First-principles data

Hf2TeSH2Br2 (Pm) / RPA@r2SCAN / ΔE_mix vs. R3m HfSHBr and R3m HfTeHBr 9.520 meV/atom
Ge3Si3N8 (Cc), neutral Si vacancy (site 1 of 3), 28-atom cell / GGA-PBEsol / net spin magnetic moment per cell 4 μ_B / maximum local spin moment 0.634 μ_B
Ag₄Br₃I (I4̄2m, No. 121), neutral Vac(Br) (site 2 of 2), 32-atom supercell / mTASK (remark: doubtful) / net spin magnetic moment per cell 1 μ_B
W₃Mo₂Ni (Amm2, No. 38), (010) slab, t_film = 8.1 Å / r²SCAN / surface energy γ 3.33 J m-2
manganese ditelluride (MnTe₂) (Cmcm, No. 63) / rVV10 / mean density of states in a window of roughly ±0.4 eV centred on EF 0.328 states/eV per atom / maximum local spin moment 3.135 μ_B; vs experimental value: MnTe2 (pyrite, Pa-3): ordered moment = 5 μB (for Mn)
Ca2RuZn6 (P-3m1), (0001) surface, 17.4 Å film / DFT-LDA / E_vac − EF 3.38 eV
Y₃Cu₂Al (P4/mmm, No. 123), neutral Vac(Y) (14-fold site), 24-atom supercell / HISS / mean density of states in a window of roughly ±0.4 eV centred on EF 0.470 states/eV per atom
Hf₄InGaN₂ (P6̄m2, No. 187), C(N), site fraction 1/8 / r2SCAN+rVV10 / ΔE_sub 1.17 eV
VAgAl₂ (P4/mmm, No. 123), neutral Ag(V), relative to the pure elements, supercell of 32 atoms / HSE (remark: doubtful: it includes the strain energy of another functional's geometry) / formation energy 1.43 eV
Pd₅AgSi (P4/mmm, No. 123), Pb(Ag), site fraction 1/4 / r2SCAN+SOC / mean density of states in a window of roughly ±0.4 eV centred on EF 0.427 states/eV per atom
vanadium(IV) oxide (VO₂) (P1̄, No. 2), (100) slab, t_film = 4.6 Å / GGA-PBEsol / surface energy γ 1.12 J m-2
SrB₂C₂ (I4/mcm, No. 140) / PET-OMat-S (machine-learned potential) / formation energy from the elements -0.32 eV atom⁻¹
BeCdSSe (P3m1, No. 156), (112̄0) slab, t_film = 9.5 Å / HISS / calculated band gap Eg 3.10 eV
K₃TiNb₂O₉ (P3̄m1, No. 164), neutral Vac(K) (site 1 of 2), relative to the pure elements, supercell of 30 atoms / MACE-MPA-0 (machine-learned potential) / formation energy 4.46 eV
BaCaPb (P4/nmm), (001) surface, 8.4 Å film / GW (G0W0@r2SCAN) / calculated direct band gap 0.794 eV
YPt₃Ni₂ (P6/mmm, No. 191) / r²SCAN / mean density of states in a window of roughly ±0.4 eV centred on EF 0.811 states/eV per atom
Ca2Pb (Pnma), neutral Cu interstitial, 24-atom cell, Pb-rich / r²SCAN (remark: doubtful: it includes the strain energy of another functional's geometry) / formation energy 1.46 eV
Cu₈In (I4/mmm, No. 139), (100) slab, t_film = 11.6 Å / r2SCAN+D3(BJ) / E_vac − EF 4.40 eV
TiZr₄In (P2/m, No. 10) / GGA-PBEsol / elastic Debye temperature θD 278.3 K
Na₂ScCrSe₄ (P2/m, No. 10), neutral Vac(Na) (site 2 of 2), 32-atom supercell / GGA-PBEsol (remark: doubtful: the moment doesn't fit the electron count, so bands are partly filled on this k-mesh) / net spin magnetic moment per cell 11.3 μ_B / maximum local spin moment 2.864 μ_B
Ti₃Zn₂Ga (P4/mmm, No. 123), (110) slab, t_film = 5.9 Å / r2SCAN+D3(BJ)+SOC / mean density of states in a window of roughly ±0.2 eV centred on EF 1.069 states/eV per atom
hexagonal lanthanum oxysulphide (P3̄m1, No. 164), +3% biaxial strain in the (0001) plane / GGA-PBEsol / calculated maximum gap around the Fermi energy 3.013 eV / calculated HOMO-LUMO gap 3.013 eV
InGeBr₃ (R3̄, No. 148), (101̄0) slab, t_film = 8.4 Å / r²SCAN (remark: doubtful: it includes the strain energy of another functional's geometry) / surface energy γ 0.03 J m-2
Pb6S5Te (P-3m1), Bi substituting for S (site 2 of 3), 1 in 15 / r²SCAN (remark: doubtful: the moment doesn't fit the electron count, so bands are partly filled on this k-mesh) / net spin magnetic moment per cell 0.778 μ_B / maximum local spin moment 0.154 μ_B